Computed values

[r²SCAN] low-density a-InGaZnO4 model with ρ = 4.75 g·cm⁻³, O atom (neighbours Ga at 1.81 Å (which has 3 O), Ga at 1.89 Å (4 O), In at 2.20 Å (5 O); 3.29 Å from the defect) at an O vacancy (charge +1; the missing O was bonded to 2 In and 1 Ga; nearest metals In at 1.8 Å, Ga at 2.0 Å, Zn at 3.0 Å, In at 3.1 Å and Ga at 3.4 Å) (remark: not checked against measurements; a learned potential made the glass; this form is never the stable one in HSE06): ¹⁷O isotropic hyperfine coupling constant = -24.8 MHz, principal ¹⁷O HFCC (smallest in magnitude) = -12.1 MHz, ¹⁷O HFC tensor principal value of intermediate magnitude = -12.4 MHz, principal ¹⁷O hyperfine coupling constant of largest magnitude = -49.9 MHz
[r²SCAN + Boltzmann transport with a constant relaxation time] LuRhIn (Pnma), r2SCAN structure, axes b < a < c (remark: this method missed its lab check on Hall coefficients for a constant mean free path; so anisotropic that a polycrystal's value can lie far from the mean): normal Hall coefficient at 295 K (low field along a, negative for n-type conduction) = 3.81 ×10⁻¹⁰ m³/C, weak-field ordinary Hall coefficient at 295 K with the magnetic field along the b axis = 4.99 ×10⁻¹⁰ m³/C, low-field ordinary Hall coeff. (295 K, B ∥ c, n-type negative) = 3.53 ×10⁻¹⁰ m³/C, orientation-averaged normal Hall coefficient at 295 K (low field, negative for n-type conduction) = 4.11 ×10⁻¹⁰ m³/C
[DD-PBE0 on r²SCAN geometries] an extra Mo atom in hydrogenated amorphous silicon carbide (SiC:H) with 42% H, charge 0, mean over cells' lowest sites (remark: not checked against measurements; the glass is a bond-switching model): incorporation energy relative to an isolated Mo atom = -2.73 eV
[r²SCAN+rVV10] Cu(100) with one in four surface atoms substituted by Ru (remark: the slab's magnetism may be an artefact; the added element's arrangement is assumed): vacuum work function = 4.81 eV